Calculated properties

Task: estimate the HSE06 (partly with r2SCAN force constants) + T-matrix and Boltzmann transport result for a W-for-Si substitution in 4H-SiC (4H phase, silicon k position, q = +2, 1×10²⁶ defects/m³, no scattering by free electrons or holes) (remark: the same calculation in r2SCAN missed its lab check on dopants that give free carriers; the defect's scattering is probably a little low; from a small supercell, whose images affect the defect strongly).
Answer: in-plane (⊥ c) lattice thermal conductivity at 300 K 136 W/m-K and lattice thermal conductivity along the c axis at 300 K 119 W/m-K

Q: What does HSE06 (partly with r2SCAN force constants) + T-matrix and Boltzmann transport give for a Ca-for-Ga substitution in GaN (direction-averaged, q = -1, n_def = 1e20 cm⁻³, carrier-phonon scattering not included) (remark: the same calculation in r2SCAN missed its lab check on dopants that give free carriers; the defect's scattering is probably a little low)?
A: The 300 K lattice thermal conductivity with phonon MFPs boundary-limited to 20 nm is 18.1 W/m-K, the 300 K lattice thermal conductivity with phonon MFPs boundary-limited to 100 nm is 42.8 W/m-K and the 300 K lattice thermal conductivity with phonon MFPs boundary-limited to 1000 nm is 81.1 W/m-K.

Task: estimate the PBEsol (partly with r2SCAN force constants) + T-matrix and Boltzmann transport result for a Sb-for-Ga substitution in beta-Ga₂O₃ (space group C2/m) (octahedrally coordinated Ga site, q = +2, without phonon-carrier scattering, orientation-averaged) (remark: the same calculation in r2SCAN missed its lab check on dopants that give free carriers; the defect's scattering is probably a little low).
Answer: κph (T = 300 K, n_def = 1 × 10¹⁷ cm⁻³) 17.0 W/m-K, lattice component of the thermal conductivity at 300 K with 1 × 10¹⁸ defects per cm³ 16.9 W/m-K, κL at 300 K with 1 × 10¹⁹ defects/cm³ 16.8 W/m-K, lattice heat conductivity for 1 × 10²⁰ defects per cubic centimetre at 300 K 15.5 W/m-K and κ_lat(300 K) at a defect concentration of 1×10²¹ cm⁻³ 10.4 W/m-K

Task: estimate the r2SCAN + T-matrix and Boltzmann transport result for a Mg-for-Si substitution in zinc blende GeSi (ordered cell, defect charge -2, defect density 1e20 cm⁻³, scattering by free carriers not included) (remark: this method missed its lab check on dopants that give free carriers; the change in the bonds probably reaches beyond the atoms calculated; the real, disordered material conducts heat much less well).
Answer: phonon thermal conductivity at 300 K with the defect's mass mismatch but unchanged force constants 127 W/m-K and LTC at 300 K with the defect modelled solely by changes in interatomic force constants 49.3 W/m-K